Calculated properties

compound	space group	system	theory	result
Mn₃CoNi₈	Pmmm, orthorhombic	-	PET-OMat-S (machine-learned potential)	lowest zone-centre optic mode frequency (negative when imaginary) 113.2 cm-1
Pt3NiSi4	Cmc21	-	SevenNet-0 (machine-learned potential)	lowest zone-centre optic mode frequency (negative when imaginary) 39.27 cm-1
Pt2ZnSn	F-43m	at 16 GPa	PET-OMAD-S (machine-learned potential)	lowest zone-centre optic mode frequency (negative when imaginary) 127.6 cm-1
Hg₄ZnS₂Se₃	Imm2, orthorhombic	-	Stillinger-Weber (force field)	lowest zone-centre optic mode frequency (negative when imaginary) 43.58 cm-1
Fe₄CoMn	Pm, monoclinic	-	PET-OMat-S (machine-learned potential)	lowest zone-centre optic mode frequency (negative when imaginary) 136.6 cm-1
SnSi₅C₆	P31m, trigonal	-	GFN1-xTB (tight binding)	lowest zone-centre optic mode frequency (negative when imaginary) 159.6 cm-1
cubic SrTiO3	Pm-3m	-	r2SCAN	lowest zone-centre optic mode frequency (negative when imaginary) -83.04 cm-1
ordered InAs₀.₅P₀.₅	P4̄m2, tetragonal	uniaxial ε_[001] = +2%, ε_⊥ = 0	GFN1-xTB (tight binding)	lowest zone-centre optic mode frequency (negative when imaginary) 40.61 cm-1
Mg₂Cd₂Zn₃S₇	R3m, rhombohedral	-	SevenNet-0+D3(BJ) (machine-learned potential)	lowest zone-centre optic mode frequency (negative when imaginary) 28.41 cm-1
Zr₂NiCo₃	R3̄m, rhombohedral	-	EAM (force field)	lowest zone-centre optic mode frequency (negative when imaginary) 108.3 cm-1
AlInGa₂O₆	R3, rhombohedral	-	MACE-MPA-0 (machine-learned potential)	lowest zone-centre optic mode frequency (negative when imaginary) 140.4 cm-1
TiNiSi₂	P4/mmm, tetragonal	-	LDA	lowest zone-centre optic mode frequency (negative when imaginary) 61.53 cm-1
LaYAl₂O₆	R32, rhombohedral	-1% equibiaxial strain in (0001)	PBE	lowest zone-centre optic mode frequency (negative when imaginary) -93.83 cm-1; orientationally averaged electronic relative permittivity ε_r,∞ 4.465; orientationally averaged refractive index in the long-wavelength limit 2.113; birefringence n_∥ − n_⊥ relative to the optic axis -0.032
WCrS₂Se₂	P3m1, trigonal	-	PBE+D3(BJ)	lowest zone-centre optic mode frequency (negative when imaginary) 31.49 cm-1
Ga₂SeTe₂	-	2D sheet, constrained to the Sb₂SeTe₂ lattice	PBEsol	lowest zone-centre optic mode frequency (negative when imaginary) -136.0 cm-1
InGaPAs	P3m1, trigonal	-1.2% equibiaxial strain in (0001)	LDA	lowest zone-centre optic mode frequency (negative when imaginary) 50.29 cm-1
wurtzite CdTe	P63mc	-	PBEsol	lowest zone-centre optic mode frequency (negative when imaginary) 27.50 cm-1
CsCuI₃	P6₃/mmc, hexagonal	-	PET-OMat-S (machine-learned potential)	lowest zone-centre optic mode frequency (negative when imaginary) -36.87 cm-1
Y₂TaNbO₈	C2, monoclinic	-	SevenNet-l3i5 (machine-learned potential)	lowest zone-centre optic mode frequency (negative when imaginary) 111.3 cm-1
beta-indium monoselenide	-	under 1.5 GPa	MACE-MPA-0+D3(BJ) (machine-learned potential)	lowest zone-centre optic mode frequency (negative when imaginary) 20.35 cm-1
SnSi₅	P3̄m1, trigonal	-	GFN1-xTB (tight binding)	lowest zone-centre optic mode frequency (negative when imaginary) 33.59 cm-1
TaTi₂C₂Si	P3m1, trigonal	-	MACE-MPA-0 (machine-learned potential)	lowest zone-centre optic mode frequency (negative when imaginary) 63.70 cm-1
niobium phosphide	I4₁md, tetragonal	+1.5% equibiaxial strain in (110)	PBE	lowest zone-centre optic mode frequency (negative when imaginary) 174.3 cm-1
Ga2AlAs2Sb	Imm2	-1.5% uniaxial strain along [100]	PET-OMAD-S (machine-learned potential)	lowest zone-centre optic mode frequency (negative when imaginary) 62.67 cm-1